Task: estimate the r²SCAN result for monoclinic SnZnSSe (space group No. 10).
Answer: mean distance d_avg of the 6 nearest atoms from the Zn site 2.661 angstrom

Task: estimate the r²SCAN result for monoclinic Zn₄Sn₂Te₃Se₃ (space group No. 12) (remark: doubtful: the result may have an error that comes from the set-up or the analysis).
Answer: mean distance d_avg of the 6 nearest atoms from the Zn site 2.915 angstrom

Q: What does r²SCAN give for monoclinic Pb₂Zn₃HgTe₆ (space group No. 12)?
A: The mean distance d_avg of the 6 nearest atoms from the Zn site is 2.900 angstrom.

Q: What does r²SCAN give for LiZnFeO3 (space group C2)?
A: The mean distance d_avg of the 6 nearest atoms from the Zn site is 2.110 angstrom.

Task: estimate the r²SCAN result for monoclinic ZnTi₂Te₄ (space group No. 12).
Answer: mean distance d_avg of the 6 nearest atoms from the Zn site 2.857 angstrom

Q: What does GGA-PBEsol give for SnZn5Se3TeS2 (space group Cm)?
A: The mean distance d_avg of the 6 nearest atoms from the Zn site is 2.746 angstrom.

Q: What does GGA-PBEsol give for ZnPtBi2O8 (space group P2/m)?
A: The mean distance d_avg of the 6 nearest atoms from the Zn site is 2.082 angstrom.

Task: estimate the r²SCAN result for monoclinic Zn₇S₂Se₂Te₃ (space group No. 12).
Answer: mean distance d_avg of the 6 nearest atoms from the Zn site 2.741 angstrom

Task: estimate the GGA-PBEsol result for Mg2ZnHg3O6 (space group C2/m).
Answer: mean distance d_avg of the 6 nearest atoms from the Zn site 2.121 angstrom